Computed values

Compound; Space group; Case; Method; Remark; Result
Y2RhNiAl; Imm2; (100) surface, 4.1 Å film; DFT (LDA); doubtful: it includes the strain energy of another functional's geometry; surface energy γ 1.65 J m⁻²
Pd2Au2Bi; -; (100) film, approximately 14 Å thick, indexed in the ordered unit cell, with Pt on the outermost Au sites; hybrid DFT (HSE06); doubtful: the cells may differ in a second way, such as a distortion that only some of them made, so their differences needn't come from the stated change; vacuum work function 4.51 eV
orthorhombic ordered Ba0.375Sr0.625S; Amm2; -; hybrid DFT (HSE06); -; ΔE_mix vs. P63/mmc BaS and P63/mmc SrS 21.14 meV per atom
MoCu4; I4/mmm; -; DFT (LDA); -; near-Fermi-level density of states (DOS, window half-width ≈ 0.2 eV) 0.410 states/eV per atom